Simulation summary

r²SCAN predicts that a pair of Ca_Nb and Nb_Ca antisite defects in calcium pyroniobate (Ca2Nb2O7) in P2_1, #4 (charge: 0) has a ΔE for site exchange of a nearby atom pair of 2.37 eV. r²SCAN predicts that a (001)-oriented surface of YBaF5 in C2/c, #15 (F-terminated, with F and BaYF beneath) has an energy of filled surface states above the top of the valence band of 0.45 eV, a bulk CBM minus lowest unoccupied surface-state energy of 0.53 eV and an isotropic surface stress f (tensile positive) of 1.2 N/m. r²SCAN gives a (001)-oriented surface of IrCo5 in C2/m, #12 (Co-terminated, with Co and Co beneath) a vacuum work function of 4.26 eV. r2SCAN+rVV10 predicts that the random-alloy phase of BaAgPSb (Sb fraction 0.267) in P6_3/mmc, #194 has a mixing enthalpy ΔH_mix of 16.5 meV per atom, an interaction parameter of mixing Ω_mix of 0.253 eV per shared site, a crystallographic density D_x of 6.12 g/cc and a departure of the cell volume from Vegard's law (positive if larger) of 0.3 %. r2SCAN with HSE06 band edges predicts that Li on Mg's site in CaMg3SiN4 in I41/a (site 16f at 0.02 0.09 0.06) (remark: further charges may be stable) has an unpaired-electron count n_unp at a net charge of 0 of 1 and an unpaired-electron count n_unp at a net charge of -1 of 0.00. r2SCAN+rVV10 with HSE06 band edges predicts that Co on the Ge site in ordered GeSe0.875S0.125 in P-1, #2 (atomic position 2i: 0.33, 0.73, 0.63) has a 300 K emission peak width (FWHM) for capture of a CBM electron by the 0 charge state of 0.27 eV. r2SCAN with HSE06 band edges predicts that a Sn-site vacancy in β-NaFeO2-type magnesium tin nitride has an unpaired-electron count n_unp at a net charge of +3 of 1, an unpaired-electron count n_unp at a net charge of +2 of 0.00, an unpaired-electron count n_unp at a net charge of +1 of 1 and an unpaired-electron count n_unp at a net charge of 0 of 0.00. r2SCAN+rVV10 on a learned potential's paths predicts that Mg_i migration in magnesium hexafluoroantimonate (MgSb2F12) in P-1, #2 (ion charge: 2, path: the easiest) has a migration barrier of 1.99 eV. r2SCAN with HSE06 band edges predicts that Li on Zn's site in Ca3Zn3Te2O12 in Ia-3d (in the growth that favours it most) (remark: further charges may be stable) has a formation energy in the +1 charge state with the Fermi level at the valence band maximum of 1.59 eV, a formation energy in the 0 charge state with the Fermi level at the valence band maximum of 1.50 eV and a formation energy in the -1 charge state with the Fermi level at the valence band maximum of 2.63 eV. r2SCAN+rVV10 with HSE06 band edges predicts that P on the Si site in olivine-type Ca2SiSe4 has a charge-state transition level (+/0) referenced to the VBM of 1.96 eV, a charge-state transition level (+/0) under the CBM of 1.49 eV, a charge-state transition level (0/-) referenced to the VBM of 2.26 eV and a charge-state transition level (0/-) under the CBM of 1.20 eV. r²SCAN gives a (111)-oriented surface of inverse Heusler GaCoFe2 (terminated by half a plane of Fe, with Fe and Co beneath) a vacuum work function of 3.95 eV. r2SCAN with HSE06 band edges gives interstitial H in MgBe2S3 in Cc (in the growth that favours it most) a formation energy in the +1 charge state with the Fermi level at the valence band maximum of -0.08 eV, a formation energy in the 0 charge state with the Fermi level at the valence band maximum of 3.01 eV and a formation energy in the -1 charge state with the Fermi level at the valence band maximum of 4.47 eV. HSE06 gives the complex formed by a Ga-site vacancy and In on the Ga site in beta-gallium oxide in C2/m, #12 (remark: In_Ga–v_Ga can rearrange into a lower defect; the host may rearrange around v_Ga(-2); v_Ga can rearrange into a lower defect) an E_bind for (In_Ga-V_Ga)^{2-} formed from In_Ga^{0} + V_Ga^{2-} (positive if bound) of 0.16 eV. r2SCAN+rVV10 with HSE06 band edges gives a Te-site vacancy in MgCu2SiTe3S in Cm, #8 (2a position with (x, y, z) = (0.63, 0, 0.2)) (remark: further charges may be stable) a 300 K emission peak width (FWHM) for capture of a CBM electron by the +2 charge state of 0.40 eV. HSE06 gives a Hg-site vacancy in Zn2HgMgS4 in I-42m, #121 (remark: further charges may be stable) a charge-state transition level (2+/0) referenced to the VBM of 0.66 eV, a charge-state transition level (2+/0) under the CBM of 2.01 eV, a charge-state transition level (0/2-) referenced to the VBM of 1.14 eV and a charge-state transition level (0/2-) under the CBM of 1.54 eV. r2SCAN with HSE06 band edges predicts that Li on the Be site in BeZn3O4 in Pmn2_1, #31 (remark: further charges may be stable) has an unpaired-electron count n_unp at a net charge of 0 of 1 and an unpaired-electron count n_unp at a net charge of -1 of 0.00. HSE06 gives a (01-15)-oriented surface of Fe3V2Ge2 in R3m, #160 (V-terminated, with Fe and Ge beneath, from the bulk band edges) a CBM depth below vacuum of 3.18 eV. HSE06 gives a (101)-oriented surface of rubidium tetrathiomolybdate (Rb2MoS4) in Pnma, #62 (terminated by 2 S, with Rb beneath, from the bulk band edges) an E_vac − E_VBM of 5.95 eV. r2SCAN+rVV10 gives a (130)-oriented surface of MgBa2As2 in Cmc2_1, #36 (Ba-terminated, with Mg beneath) an outward shift δz of outer Ba atoms with respect to mid-slab of 0.12 Å. HSE06 predicts that the random-alloy phase of Si0.969C0.031 in Fd-3m, #227 has a band gap from the valence band maximum to the conduction band edge near k = (0.72, 0, 0) of 1.19 eV. r2SCAN+rVV10 with HSE06 band edges gives N on the Se site in ordered GeSe0.75S0.25 in P-1, #2 (atomic position 2i: 0.3, 0.81, 0.85) (remark: further charges may be stable) a charge-state transition level (0/-) referenced to the VBM of 0.16 eV and a charge-state transition level (0/-) under the CBM of 1.29 eV. HSE06 predicts that a Ti-site vacancy in TiSrBaS4 in P2_1/m, #11 has a charge-state transition level (2+/0) referenced to the VBM of 1.63 eV, a charge-state transition level (2+/0) under the CBM of 1.50 eV, a charge-state transition level (0/2-) referenced to the VBM of 1.82 eV, a charge-state transition level (0/2-) under the CBM of 1.31 eV, a charge-state transition level (2-/4-) referenced to the VBM of 2.70 eV and a charge-state transition level (2-/4-) under the CBM of 0.43 eV. r2SCAN+rVV10 with HSE06 band edges gives Cl on the Se site in InAgP2Se6 in P-31c, #163 a charge-state transition level (+/-) referenced to the VBM of 0.85 eV and a charge-state transition level (+/-) under the CBM of 0.60 eV. r2SCAN with HSE06 band edges predicts that an Ir-site vacancy in skutterudite iridium triphosphide (growth conditions most conducive to defect formation) (remark: further charges may be stable) has a formation energy in the 0 charge state with the Fermi level at the valence band maximum of 3.08 eV, a formation energy in the -1 charge state with the Fermi level at the valence band maximum of 3.09 eV, a formation energy in the -2 charge state with the Fermi level at the valence band maximum of 3.12 eV and a formation energy in the -3 charge state with the Fermi level at the valence band maximum of 3.20 eV.